First-principles data

Within DD-r2SCANH, a neutral V_Pb center (site 2 of 2) in ordered Cs0.5Na0.5PbBr3 in R3 (supercell size: 40 atoms) (remark: doubtful: the k-mesh, or the interpolation on it, may be too coarse) is found to have a calculated widest gap near the Fermi level of 3.434 eV, a net spin moment of the cell of 2 μB and a largest spin moment on one atom of 0.193 μB. Ta8In2SnPbC4 in Imm2 was studied in r2SCAN+rVV10, where its density of states within about 0.4 eV of the Fermi level equals 0.430 states/eV per atom. A 2D form of NbAsSe5 in P21/m (number of layers: 2) was studied in LDA (remark: doubtful), where its density of states within about 0.2 eV of the Fermi level equals 0.360 states/eV per atom. the copper sesquioxide (010) surface in Fdd2 (14.9 Å thick) was studied in PBEsol, where its surface energy equals 1.23 J/m². Within PBEsol+DMFT, Zn substituting for Al in ScFe2Al4 in I4/mmm (1 in 16) is found to have a largest lasting moment of a d shell in the paramagnet of 1.236 μB and a largest instantaneous moment of a d shell of 2.058 μB. Within r2SCAN+rVV10, the (110) surface of TiNi4Al5 in P4/mmm (8.0 Å film) (remark: doubtful: it includes the strain energy of another functional's geometry) is found to have a surface energy of 2.01 J/m². Within HSE06, HfTi2Fe3Rh3Ga3 in Imm2 is found to have a volume of 13.4 Å³ per atom. Within LDA, MgGaAlSe2S2 in C2 is found to have a hole mass (harmonic mean over directions) of 0.502 m_e. Hf4TaSb4 in I4/m was studied in MS1, where its calculated band gap equals 0.00 eV. Within optPBE-vdW, ordered In1.5Al0.5NAs in Cm is found to have a density of states within about 0.2 eV of the Fermi level of 0.137 states/eV per atom. Within HSE06, a neutral V_C center in Hf4GeC2Bi in P-6m2 (pure-element reservoirs, 32-atom supercell) (remark: doubtful: it includes the strain energy of another functional's geometry) is found to have a formation energy of 3.36 eV. A neutral Fe_Co center in Ti2FeCoSb2 in I-42d (supercell size: 24 atoms) was studied in rev-vdW-DF2, where its density of states within about 0.4 eV of the Fermi level equals 0.961 states/eV per atom, its spin polarisation near the Fermi level equals -38.22 %, its net spin moment of the cell equals 4.696 μB and its largest spin moment on one atom equals 1.119 μB. Within r2SCAN+rVV10, the AuCoS2 (010) surface in P2/c (9.9 Å thick) is found to have a work function of 5.12 eV. A neutral Hf_Ir center (site 2 of 2) in HfMnIr2 in Pmmm (pure-element reservoirs, 32-atom supercell) was studied in r2SCAN, where its formation energy equals 2.24 eV. Within r2SCAN, the (100) surface of SrYGa4 in I-4m2 (4.2 Å film) is found to have a calculated band gap of 0.00 eV. Within r2SCAN, a neutral V_Co center in ordered Hf0.5Ti0.5IrCoZn in P-4m2 (supercell size: 32 atoms) is found to have a mean outward shift of the defect site's first shell of neighbours of -0.014 Å and a largest shift of a host atom of 0.079 Å.